Simulation summary

HSE06 hybrid DFT run on interstitial C near the SiO2/4H-SiC interfaces on both polar faces (model 3), 1.9 Å into the 4H-SiC from interface 1, the Si face, (0001), of 4H-SiC against SiO2, bonded to 1 C + 2 Si at charge +2, bonded to 4 Si at charge -2 (remark: one site in one model; the defect moves or rebonds away from this site; its depth differs with its charge; this method missed its lab check; includes rebonding) finished: vertical level above valence band of 4H-SiC (charge -2 to -1) = 2.09 eV, relaxation energy after the vertical transition (charge -2 to -1) = 0.89 eV, mass-weighted displacement ΔQ between the charge states (-1/-2) = 2.8 amu^½ Å